Crystal	Functional	Result
film of orthorhombic ScGe(111) on TiO<sub>2</sub>(110) (P4<sub>2</sub>/mnm)	r2SCAN+rVV10	smallest cross-interface atomic separation 1.85 angstrom; interface dipole potential -0.88 eV
film of orthorhombic YSi(010) on monoclinic B<sub>4</sub>C(010)	r2SCAN+rVV10	smallest cross-interface atomic separation 2.09 angstrom